Calculated properties

## zinc-blende GaAs [F-43m], N on As's site next to Zn on Ga's site, charge -1
DFT-r2SCAN results
remark: such values missed their lab check, which had only other elements; one k-point can split like atoms by about 0.3 eV
Ga 2p ΔBE (initial state, defective minus perfect crystal, 3-atom average at 2.5 Å from the defect center): 0.09 eV
Ga 2p ΔBE (initial state, defective minus perfect crystal, 5-atom average at 4.3 Å from the defect center): -0.35 eV

## β-Ga2O3 [C2/m], K on Ga's site, charge -2, on the Ga site with 6 O at 1.94 to 2.07 Å
DFT-r2SCAN results
remark: such values missed their lab check, which had only other elements
initial-state ΔE_B(Ga 2p) w.r.t. perfect crystal (avg. of 2 atoms at r = 3.1 Å from defect center, lower-valued of 2 site types at this r): -0.89 eV
initial-state Ga 2p core-level binding energy shift relative to the pristine crystal, averaged over 2 atoms at 3.1 Å from the defect center (higher value of 2 inequivalent site types at that distance): -0.72 eV
initial-state ΔE_B(Ga 2p) w.r.t. perfect crystal (avg. of 2 atoms at r = 3.3 Å from defect center, lower-valued of 2 site types at this r): -0.81 eV
initial-state Ga 2p core-level binding energy shift relative to the pristine crystal for an atom 3.3 Å from the defect center (higher value of 2 inequivalent site types at that distance): -0.67 eV
Ga 2p ΔBE (initial state, defective minus perfect crystal, 2-atom average at 3.4 Å from the defect center): -0.90 eV

## gallium mononitride, Be_i-Mg_Ga pair, q = +1
DFT-r2SCAN results
remark: such values missed their lab check, which had only other elements
initial-state ΔE_B(Ga 2p) w.r.t. perfect crystal (avg. of 2 atoms at r = 2.8 Å from defect center, lower-valued of 2 site types at this r): 0.58 eV
initial-state Ga 2p core-level binding energy shift relative to the pristine crystal, averaged over 2 atoms at 2.8 Å from the defect center (higher value of 2 inequivalent site types at that distance): 0.88 eV
Ga 2p ΔBE (initial state, defective minus perfect crystal, 2-atom average at 3.2 Å from the defect center): 0.67 eV
initial-state Ga 2p BE shift vs. pristine bulk (one atom, 3.7 Å from defect center): 0.65 eV
Ga 2p ΔBE (initial state, defective minus perfect crystal, 2-atom average at 3.9 Å from the defect center): 0.11 eV
initial-state Ga 2p BE shift vs. pristine bulk (one atom, 4.0 Å from defect center): 0.13 eV